Q: What does PBEsol give for Cu₄MgCaSr₂Sb₄ (No. 12) (-0.5% biaxial strain parallel to (001))?
A: The mean density of states in a window of roughly ±0.4 eV centred on E_F is 0.115 states/eV per atom, the E_strained − E_unstrained is 0.371 meV per atom and the average in-plane normal stress (+ tensile, − compressive) is -0.505 GPa.

Q: What does MS2 give for Mo₃Cr₃Si₂ (No. 148) (under 2.5 GPa)?
A: The mean density of states in a window of roughly ±0.4 eV centred on E_F is 0.590 states/eV per atom.